Calculated properties

- rutile titanium dioxide (P4_2/mnm, tetragonal), (100)-oriented surface, d_slab = 9.2 Å: DFT (LDA) surface energy 1.17 J/m² [lab value: TiO2 (rutile, P42/mnm): mean surface energy 2.2 J/m² (calorimetry)]
- Co2InSb (C2/m, monoclinic), (100)-oriented surface, d_slab = 12.1 Å: DFT-PBE density of states within about 0.2 eV of the Fermi level 0.934 states/eV per atom
- VFeSb (F-43m, cubic), neutral Fe vacancy, 24-atom simulation cell: DFT (LDA) net spin moment of the cell 1.994 μB, largest spin moment on one atom 0.631 μB
- CaMgF4 (I41md), Au substituting for Ca, 1 in 4: SCAN net spin moment of the cell 1 μB, largest spin moment on one atom 0.681 μB
- MnFe7N2 (P4/mmm, tetragonal), neutral Fe-on-N antisite, 40-atom simulation cell: DFT-PBE mean outward shift of the defect site's first shell of neighbours 0.152 Å, largest shift of a host atom 0.552 Å
- TiHf2NbC4 (C2/m, monoclinic), (010)-oriented surface, d_slab = 4.8 Å: DFT-r2SCAN work function 3.74 eV
- ordered In0.2Ga0.4Al0.4As (Cm, monoclinic): PBE+D3(BJ) mean electron mass 0.04 electron masses
- MoOS (F-43m): DFT-HSE06 (remark: doubtful: the cells may differ in a second way, such as a distortion that only some of them made, so their differences needn't come from the stated change) net moment 0.67 μB per atom
- BiSbTe3 (P2/m), sheet, 2 layers: PBE+D3(BJ) ionization potential 4.79 eV
- Ge11Si (P1), As substituting for Ge (site 7 of 11), 1 in 22: DFT-PBE lattice constant a 4.095 Å, lattice constant b 7.056 Å, lattice constant c 10.72 Å, mean distance from the doped site to its 4 nearest neighbours 2.545 Å, change in volume per atom 1.314 %
- ordered BiSbS0.5Te2.5 (Pm, monoclinic): MACE-MPA-0+D3(BJ) (machine-learned potential) bulk modulus 33 GPa
- TiTaV2O8 (P2/m, monoclinic): PW91 net moment 0.25 μB per atom